First-principles data

r2SCAN meta-GGA gives Sr₂TiPd₃As₄ [No. 115] a logarithmic volume derivative of the magnetic moment of 1.24 and an inverse volume compressibility of 90.0 GPa. r²SCAN+rVV10 gives Rb₄Pu₃ZrS₈ [No. 166] an unscreened plasma frequency of 0.76 eV, a root-mean-square Fermi velocity of 1.02 ×10⁵ m/s, a ρλ of 115 ×10⁻¹⁶ Ω m², a minimum plasma frequency of 0.50 eV, a max. plasma freq. of 0.86 eV and a ρ0λ along the best axis of 89.1 ×10⁻¹⁶ Ω m².